Calculated properties

Within r²SCAN+rVV10, CsSc4O2N3 (space group R-3m, no. 166) is found to have a shear modulus of 100 GPa and a Young's modulus of 247 GPa.
Within r²SCAN, a neutral missing Bi atom in Bi2O2(SO4) (space group C2/c, no. 15) (Bi-rich) is found to have a defect formation energy of 6.2 eV.